Calculated properties

The reaction GeCl4(g) + H* → GeCl3* + HCl(g) (exchange with a surface group; the two bonds swap partners) at a surface Si atom on H-covered Si(110) (1.25 nm² cell) was studied in transition-state theory on HSE06-D3(BJ)//r2SCAN+rVV10 with a ωB97M-V cluster correction (remark: not checked against measurements), where its lg(r/s⁻¹) per vacant site for reaction from the gas phase at 400 °C and 1 Torr equals -14.8, its lg(r/s⁻¹) per vacant site for reaction from the gas phase at 600 °C and 1 Torr equals -10.8, its lg(r/s⁻¹) per vacant site for reaction from the gas phase at 800 °C and 1 Torr equals -8.2, its lg(r/s⁻¹) per vacant site for reaction from the gas phase at 1000 °C and 1 Torr equals -6.4, its decadic logarithm of the unimolecular rate constant (s⁻¹) for reaction of the adsorbed complex at 400 °C equals -6.5 and its decadic logarithm of the unimolecular rate constant (s⁻¹) for reaction of the adsorbed complex at 600 °C equals -2.0.

Within transition-state theory on HSE06-D3(BJ)//r2SCAN+rVV10, the ligand transfer F* + HCl → Cl* + HF, which hands Cl to the added Hf atom (originally bonded to 6 F) on HfF4(100) with one added HfF4 unit (1.52 nm² cell) (remark: r2SCAN+rVV10 missed its lab check on barriers; the products lie above the transition state) is found to have a lg(r/s⁻¹) per free surface site at 150 °C, starting from the gas at a pressure of 1 Torr of 3.4, a lg(r/s⁻¹) per free surface site at 250 °C, starting from the gas at a pressure of 1 Torr of 3.2, a lg(r/s⁻¹) per free surface site at 350 °C, starting from the gas at a pressure of 1 Torr of 3.0, a common logarithm of the elementary-step rate constant in s⁻¹ at 150 °C, referenced to the adsorbed state of 7.9, a common logarithm of the elementary-step rate constant in s⁻¹ at 250 °C, referenced to the adsorbed state of 8.8 and a common logarithm of the elementary-step rate constant in s⁻¹ at 350 °C, referenced to the adsorbed state of 9.5.

The etch step *Zn + *OH + HF(g) → *Zn-F + H2O(g) (HF turning OH into H2O, with its F going to Zn; once the site has reacted with 1 HF) on bare amorphous InGaZnO4 (1.16 nm² cell) was studied in transition-state theory on RPBE//r2SCAN+rVV10 (remark: not checked against measurements; a barrierless path may exist; one patch of a glass that a learned potential made; the products lie above the transition state; the saddle may be that of another motion), where its lg(r/s⁻¹) per free surface site at 25 °C, starting from the gas at a pressure of 1 Torr equals -6.5, its lg(r/s⁻¹) per free surface site at 250 °C, starting from the gas at a pressure of 1 Torr equals -2.7 and its lg(r/s⁻¹) per free surface site at 600 °C, starting from the gas at a pressure of 1 Torr equals -0.7.

Within transition-state theory on ωB97M-V//r2SCAN+rVV10, the etch step (*O)3SiF + H2O(g) → (*O)2SiF(OH) + *OH (H2O breaking the Si-O back bond) on a-SiO₂ surface, OH coverage 4.1 nm⁻² (at a site where one Si atom starts bonded to F at 1.59, O at 1.60, O at 1.63, O at 1.63 Å, 1.45 nm² cell) (remark: r2SCAN+rVV10 missed its lab check on barriers; one patch of a glass that a learned potential made; one site of one small amorphous model; the reference surface relaxed to a lower form; the surface is metastable, as it has a lower form) is found to have a lg(r/s⁻¹) per free surface site at 250 °C, starting from the gas at a pressure of 1 Torr of -6.4, a lg(r/s⁻¹) per free surface site at 600 °C, starting from the gas at a pressure of 1 Torr of -3.2, a common logarithm of the elementary-step rate constant in s⁻¹ at 25 °C, referenced to the adsorbed state of -12.7, a common logarithm of the elementary-step rate constant in s⁻¹ at 250 °C, referenced to the adsorbed state of -2.2 and a common logarithm of the elementary-step rate constant in s⁻¹ at 600 °C, referenced to the adsorbed state of 3.3.

Within transition-state theory on r2SCAN+rVV10, the reaction SiHCl3(g) → SiCl3* + H* (dissociative adsorption) at the two atoms of one dimer (bare Ge and bare Ge) on otherwise hydrogen-covered silicon (001)-(2×1) surface (2.36 nm² cell) (remark: this method missed its lab check on barriers) is found to have a log rate (base 10, s⁻¹ per free site) with the gas at 1 Torr as the initial state, at 400 °C of -0.4, a log rate (base 10, s⁻¹ per free site) with the gas at 1 Torr as the initial state, at 600 °C of 0.0, a log rate (base 10, s⁻¹ per free site) with the gas at 1 Torr as the initial state, at 800 °C of 0.3, a log rate (base 10, s⁻¹ per free site) with the gas at 1 Torr as the initial state, at 1000 °C of 0.6, a log k (base 10, s⁻¹) referenced to the adsorbed state, T = 400 °C of 8.3 and a log k (base 10, s⁻¹) referenced to the adsorbed state, T = 600 °C of 9.1.

The ligand transfer F* + Al(CH3)3 → CH3* + AlF(CH3)2, which hands CH3 to a top Hf atom (originally bonded to 5 F and 1 O) on amorphous HfO₂ with 6.7×10¹⁴ F atoms/cm² (1.19 nm² cell) was studied in transition-state theory on ωB97M-V//r2SCAN+rVV10 (remark: r2SCAN+rVV10 missed its lab check on barriers; a higher saddle may lie on the way; a lower path may exist; one patch of a glass that a learned potential made; the products lie above the transition state; the surface is metastable, as it has a lower form), where its lg(r/s⁻¹) per free surface site at 250 °C, starting from the gas at a pressure of 1 Torr equals 4.5, its lg(r/s⁻¹) per free surface site at 350 °C, starting from the gas at a pressure of 1 Torr equals 3.5, its common logarithm of the elementary-step rate constant in s⁻¹ at 150 °C, referenced to the adsorbed state equals 6.1, its common logarithm of the elementary-step rate constant in s⁻¹ at 250 °C, referenced to the adsorbed state equals 7.2 and its common logarithm of the elementary-step rate constant in s⁻¹ at 350 °C, referenced to the adsorbed state equals 7.9.

The reaction O-H* + Si2Cl6 → O-Si(SiCl3)Cl2* + HCl (first ligand exchange; SiCl3 = trichlorosilyl) on hydroxylated bixbyite In2O3(111), with 3.4 bridging OH per nm² (1.78 nm² cell) was studied in transition-state theory on rev-vdW-DF2//r2SCAN+rVV10 (remark: r2SCAN+rVV10 missed its lab check on barriers; other bonds change too), where its log rate (base 10, s⁻¹ per free site) with the gas at 1 Torr as the initial state, at 400 °C equals 4.3, its log k (base 10, s⁻¹) referenced to the adsorbed state, T = 100 °C equals 6.4, its log k (base 10, s⁻¹) referenced to the adsorbed state, T = 200 °C equals 7.6, its log k (base 10, s⁻¹) referenced to the adsorbed state, T = 300 °C equals 8.3 and its log k (base 10, s⁻¹) referenced to the adsorbed state, T = 400 °C equals 8.8.

Within transition-state theory on RPBE//r2SCAN+rVV10, the ligand transfer O* + CCl4 → O-CCl3* + Cl*, which hands Cl to a top Al atom (originally bonded to 3 O) on bare amorphous Al₂O₃ surface (1.11 nm² cell) (remark: not checked against measurements; one patch of a glass that a learned potential made) is found to have a lg(r/s⁻¹) per free surface site at 150 °C, starting from the gas at a pressure of 1 Torr of -6.6, a lg(r/s⁻¹) per free surface site at 250 °C, starting from the gas at a pressure of 1 Torr of -4.9 and a lg(r/s⁻¹) per free surface site at 350 °C, starting from the gas at a pressure of 1 Torr of -3.8.